DFT results

Within PBEsol+DMFT, RhCo2Pt intermetallic (P4/mmm) is found to have a largest long-lived d-shell local moment in the paramagnetic state of 1.160 μ_B and a largest instantaneous d-electron local moment of 1.787 μ_B.

Within PBEsol+DMFT, the (100) surface of ZrCo2As2 (P4/nmm) (4.0 Å film) is found to have a largest long-lived d-shell local moment in the paramagnetic state of 0.272 μ_B, a largest instantaneous d-electron local moment of 1.451 μ_B and a mass enhancement m*/m of 1.388.

Zinc substituting for thallium in thallium manganese tin telluride Tl2MnSnTe4 (I-42m) (1 in every 8 substituted) was studied in PBEsol+DMFT (remark: not the ground state), where its largest long-lived d-shell local moment in the paramagnetic state equals 4.789 μ_B and its largest instantaneous d-electron local moment equals 4.812 μ_B.

Within PBEsol+DMFT, zirconium substituting for hafnium (6-fold site) in hafnium vanadium tin antimonide Hf10VSnSb4 (C2) (1 in every 20 substituted) is found to have a largest long-lived d-shell local moment in the paramagnetic state of 0.476 μ_B and a largest instantaneous d-electron local moment of 1.952 μ_B.